PtCl2(CO)2 adsorbed on Si-terminated PtSi(011) (axes b < a < c) with 15.8 Si per nm² adsorbed beforehand (1.58 nm² surface supercell) was studied in optB88-vdW//rev-vdW-DF2 (remark: the same calculation in rev-vdW-DF2 missed its lab check on clean surfaces; the surface itself rearranges; an adsorbed state may be short-lived; the search may have missed a lower arrangement of the layer), where its adsorption energy (negative values indicate binding) equals -1.69 eV.

Within optB88-vdW//rev-vdW-DF2, MoOCl3* on CO-precovered Mo(110), 10.7 CO nm⁻² (1.12 nm² surface supercell) (remark: the same calculation in rev-vdW-DF2 missed its lab check on clean surfaces; an adsorbed state may be short-lived; it may split as it lands) is found to have an adsorption energy (negative values indicate binding) of -0.65 eV and a change in adsorbate binding energy from the clean surface (positive = weakened, negative = strengthened) of 4.62 eV.

Within r2SCAN+rVV10//rev-vdW-DF2, H2O/NiSi2(111) (Si-terminated, Si precoverage 15.6 nm⁻²) (1.15 nm² surface supercell) (remark: the same calculation in rev-vdW-DF2 missed its lab check on clean surfaces) is found to have an adsorption energy (negative values indicate binding) of -0.20 eV.

Within ωB97M-V//r2SCAN+rVV10, RuCp2 adsorbed on Si(111), with one OH on each top Si atom (undissociated, 0.87 molecules/nm²) (remark: not checked against measurements; an idealized termination) is found to have an E_ads (negative for stable adsorption) of -0.63 eV.

Within rev-vdW-DF2//r2SCAN+rVV10, Mo(CO)6 on OH/H-terminated Ge(100)-(2×1), one of each per dimer, with the OH groups all on one side of the dimer row (undissociated, 0.78 molecules/nm²) (remark: not checked against measurements) is found to have an E_ads (negative for stable adsorption) of -0.49 eV.

N2H4 on hydroxylated β-Ga2O3(010) (5.8 terminal and 5.8 bridging OH per nm²) (undissociated, 0.73 molecules/nm²) was studied in ωB97M-V//r2SCAN+rVV10 (remark: not checked against measurements), where its E_ads (negative for stable adsorption) equals -1.49 eV.

Within rev-vdW-DF2, Al(CH3CH(CH2)CH3)3 adsorbed on Al-terminated RuAl(100) precovered with 1.9 Me-amd per nm² (1.61 nm² cell, Me-amd: N,N'-dimethylacetamidinate) (remark: this method missed its lab check on clean surfaces) is found to have an adsorption energy (negative values indicate binding) of -1.35 eV and a change in adsorbate binding energy from the clean surface (positive = weakened, negative = strengthened) of 0.33 eV.

Ni(PF3)4 on the Al/Ni-terminated (110) surface of NiAl at an initial CH3 coverage of 2.4 nm⁻² (1.64 nm² surface supercell) was studied in r2SCAN+rVV10//rev-vdW-DF2 (remark: the same calculation in rev-vdW-DF2 missed its lab check on clean surfaces), where its adsorption energy (negative values indicate binding) equals -0.64 eV and its change in adsorbate binding energy from the clean surface (positive = weakened, negative = strengthened) equals -0.13 eV.

Within RPBE//rev-vdW-DF2, Si2H6 adsorbed on Si-terminated CoSi2(111) with 4.0 Cp groups per nm² adsorbed beforehand (1.49 nm² surface supercell) (remark: the same calculation in rev-vdW-DF2 missed its lab check on clean surfaces; the layer has a lower arrangement that the search missed) is found to have an adsorption energy (negative values indicate binding) of 0.26 eV.

Ti(OiPr)4 adsorbed on chlorinated monoclinic HfO2(-111), with 2.3 terminal Cl and 6.9 bridging Cl per nm² (undissociated, 0.57 molecules/nm²) was studied in HSE06-D3//r2SCAN+rVV10 (remark: not checked against measurements), where its E_ads (negative for stable adsorption) equals -1.18 eV.

Ti(OiPr)4 adsorbed on bare Si0.5Ge0.5(100), with buckled dimers (p(2×2)) (undissociated, 0.41 molecules/nm²) was studied in rev-vdW-DF2//r2SCAN+rVV10 (remark: the same calculation in r2SCAN+rVV10 missed its lab check; one random arrangement of the alloy), where its E_ads (negative for stable adsorption) equals -2.21 eV.

OH adsorbed on amorphous Ta2O5 with 4.7 OH per nm² (undissociated, 0.79 molecules/nm²) was studied in HSE06-D3//r2SCAN+rVV10 (remark: not checked against measurements; one small patch, and a learned potential made the glass; the surface is metastable, as it has a lower form; at best metastable, as a reacted form is lower in r2SCAN+rVV10), where its E_ads (negative for stable adsorption) equals -1.00 eV.

F* on Al-terminated Al3Ta(110) with C preadsorbed at a coverage of 9.3 nm⁻² (1.4 nm² surface supercell) was studied in r2SCAN+rVV10//rev-vdW-DF2 (remark: the same calculation in rev-vdW-DF2 missed its lab check on clean surfaces; the surface itself rearranges; the layer rearranges into a lower form than its reference; the search may have missed a lower arrangement of the layer; may include a further rebuilding of the surface), where its adsorption energy (negative values indicate binding) equals -6.88 eV and its change in adsorbate binding energy from the clean surface (positive = weakened, negative = strengthened) equals -1.46 eV.

CHCF* on Ir(100) was studied in optB88-vdW//rev-vdW-DF2 (remark: the same calculation in rev-vdW-DF2 missed its lab check), where its adsorption energy (negative values indicate binding) equals -4.30 eV and its formation energy referenced to gas-phase CH4, HF and H2 equals 1.55 eV.

O3 adsorbed on a (10-15) ruthenium surface already carrying 1.8 ethylcyclopentadienyl ligands per square nanometer (1.69 nm² surface supercell) was studied in RPBE//rev-vdW-DF2 (remark: the same calculation in rev-vdW-DF2 missed its lab check on clean surfaces; includes a transfer of charge that depends on the cell, and is probably overstated; an adsorbed state may be short-lived; only a state on top of the layer, and a chemisorbed one may have been missed; it may split as it lands), where its adsorption energy (negative values indicate binding) equals -0.59 eV.

Within optB88-vdW//rev-vdW-DF2, CH3OH adsorbed on Rh(111) precovered with 11.9 O per nm² (1.01 nm² cell) (remark: the same calculation in rev-vdW-DF2 missed its lab check on clean surfaces) is found to have an adsorption energy (negative values indicate binding) of -0.90 eV and a change in adsorbate binding energy from the clean surface (positive = weakened, negative = strengthened) of -0.20 eV.

Al(dmap)I2 adsorbed on Al/Cu-terminated θ-CuAl2(101) (dmap: 1-dimethylamino-2-propoxide) was studied in RPBE//rev-vdW-DF2 (remark: the same calculation in rev-vdW-DF2 missed its lab check; some starts fell apart, so it may be short-lived), where its adsorption energy (negative values indicate binding) equals 0.10 eV and its energy of formation with respect to Al(s), CH4(g), H2O(g), NH3(g), HI(g) and H2(g) equals 2.48 eV.

adsorbed AlH(CH3)2 on the aluminum-terminated (110) surface of Al3Ti already bearing 3.6 N(CH3)2 per square nanometer (1.4 nm² surface supercell) was studied in RPBE//rev-vdW-DF2 (remark: the same calculation in rev-vdW-DF2 missed its lab check on clean surfaces; the layer rearranges into a higher form than its reference, and a lower one may exist; an adsorbed state may be short-lived; it may split as it lands), where its adsorption energy (negative values indicate binding) equals 0.01 eV.

Within RPBE-D3//r2SCAN+rVV10, WCl5 on fluorinated monoclinic ZrO2(-111) with 18.0 F/nm² (undissociated, 0.75 molecules/nm²) (remark: not checked against measurements; the surface is metastable, as it has a lower form; a bond of the surface opens) is found to have an E_ads (negative for stable adsorption) of -0.40 eV.

SiH4* on Si-terminated tetragonal WSi2(112) with W* preadsorbed at 18.5 nm⁻² (1.24 nm² surface supercell) was studied in optB88-vdW//rev-vdW-DF2 (remark: the same calculation in rev-vdW-DF2 missed its lab check on clean surfaces; an adsorbed state may be short-lived; it may split as it lands; the layer is metastable), where its adsorption energy (negative values indicate binding) equals -2.67 eV.

Within ωB97M-V//r2SCAN+rVV10, Mo(CO)6 adsorbed on fluorinated wurtzite ZnO(10-10), with 11.9 F per nm² (coverage 0.75 per nm², intact) (remark: not checked against measurements; the surface is metastable, as it has a lower form) is found to have an E_ads (negative for stable adsorption) of -0.73 eV.

Within RPBE//rev-vdW-DF2, Al(CH3)2Cl adsorbed on Al/Sc-terminated Al3Sc(111) precovered with 5.2 I per nm² (1.16 nm² cell) (remark: the same calculation in rev-vdW-DF2 missed its lab check on clean surfaces; the layer rearranges into a higher form than its reference, and a lower one may exist) is found to have an adsorption energy (negative values indicate binding) of 0.11 eV.

Within ωB97M-V//r2SCAN+rVV10, H2 adsorbed on α-cristobalite SiO2(101) with 4.9 F per nm² (undissociated, 0.61 molecules/nm²) (remark: not checked against measurements) is found to have an E_ads (negative for stable adsorption) of -0.08 eV.

MoI4 adsorbed on Si-terminated Mo3Si(110) precovered with 17.7 Si per nm² (1.35 nm² cell) was studied in rev-vdW-DF2 (remark: this method missed its lab check on clean surfaces; the surface itself rearranges; the search may have missed a lower arrangement of the layer), where its adsorption energy (negative values indicate binding) equals -3.40 eV.